We ran rev-vdW-DF2 on a sheet of CdCl2-type NiI2 (space group R-3m) (1 layer) (remark: not the ground state) and found that its net magnetization is 0.67 μ_B/atom.
We ran PET-OMat-S (machine-learned potential) on Sn₂GeSi (space group R3m) and found that its bulk elastic modulus is 44 GPa.
We ran HSE06@PBE on the (10-10) surface of InGa5N6 (space group P31m) (14.6 Å film) and found that its computed band gap is 2.64 eV.
We ran PBEsol on the ZrTiSi₂(010) surface (space group Pmc2₁) (15.4 Å film) and found that its work function is 3.80 eV.
We ran PBEsol on a substitutional Ge impurity at the Si site (Ge_Si) (next to 3 Co, 1 Ni and 1 Si) in HfCoNiSi₂ (space group C2/m) (1 in 12) and found that its electronic density of states near the Fermi level (within about 0.4 eV) is 0.631 states/eV per atom.
We ran PBEsol on the cristobalite-type GeO₂(001) surface (space group P4₁2₁2) (7.3 Å film) (remark: doubtful: it includes the strain energy of another functional's geometry) and found that its surface energy per unit area is 1.53 J/m².
We ran MACE-MPA-0+D3(BJ) (machine-learned potential) on In₂Ga₆Se₅S₃ (space group P3m1) and found that its ΔEf is -0.59 eV atom⁻¹.
When a neutral In-site vacancy (V_In) in Sc₂In (space group P6₃/mmc) (36-atom cell) is calculated with PBE (remark: doubtful: the average over energy may be far from the value at the Fermi level itself, and can even change the other way), the electronic density of states near the Fermi level (within about 0.4 eV) is 1.183 states/eV per atom.
We ran PBEsol on the MgIn₂TiN₄(11-20) surface (space group P-6m2) (8.8 Å film) and found that its ionization potential (IP) is 4.45 eV.
We ran PBEsol on a substitutional As impurity at the Sn site (As_Sn) in SnGe₇ (space group Pmm2) (1 in 4) (remark: doubtful: it includes the strain energy of another functional's geometry) and found that its energy of substitution is 0.41 eV.
When ZnSiN2 (space group R3m) is calculated with PBEsol, the stiffness matrix element C13 is 97.81 GPa, the stiffness matrix element C33 is 372.7 GPa and the stiffness matrix element C44 is 76.85 GPa.
When a neutral In-site vacancy (V_In) in wurtzite InN (space group P6₃mc) (36-atom cell) is calculated with LDA, the total spin moment ms of the cell is 2.997 μ_B and the max. atomic spin moment ms is 0.650 μ_B.
We ran MACE-MPA-0 (machine-learned potential) on the WMo₄C₅(010) surface (space group Amm2) (21.7 Å film) and found that its surface energy per unit area is 3.34 J/m².
We ran r2SCAN on the GaAlP₂(010) surface (space group Pmc2₁) (13.4 Å film) and found that its conduction band minimum below the vacuum level is 4.06 eV.
We ran r2SCAN on a neutral Na-site vacancy (V_Na) in alpha-Na₂MoO₄ (28-atom cell) and found that its average displacement of first-nearest-neighbor atoms away from the defect site is 0.089 Å and its displacement d_max of the most displaced host atom is 0.129 Å.
When a (110)-oriented film of NaBi (about 12 Å thick ({100} on the underlying cubic axes), with Cd for the outermost Na) is calculated with RPBE, the work function is 4.16 eV.
When PtPdSi2 (space group Pmn21) is calculated with PBEsol, the ΔEf is -0.69 eV atom⁻¹.
We ran SCAN on Ta substituting for Nb (site 1 of 6) in Nb2CN (space group P3m1) (16.7% Ta) and found that its electronic density of states near the Fermi level (within about 0.4 eV) is 0.378 states/eV per atom.
When AlIn₅P₃As₃ (space group Cm) is calculated with PET-OMAD-S (machine-learned potential), the V/N is 25.8 Å³ per atom.
When CoNiAl2 (space group P2/m) is calculated with PET-OMat-S (machine-learned potential), the bulk elastic modulus is 138 GPa.
We ran PBE on the (010) surface of MnP-type PdGe (space group Pnma) (7.1 Å film) (remark: doubtful: it includes the strain energy of another functional's geometry) and found that its surface energy per unit area is 1.10 J/m².
We ran r2SCAN on the neutral O self-interstitial (Oᵢ) in cubic NiCr₂O₄ (28-atom cell) and found that its displacement d_max of the most displaced host atom is 1.138 Å.
We ran r2SCAN+D3(BJ) on Mo₂S₃Se (space group C2/m) and found that its avg. interlayer spacing is 6.275 Å.
We ran PBE on the Tl₂SnCl₆(111) surface (space group Fm-3m) (17.8 Å film) and found that its computed band gap is 2.55 eV.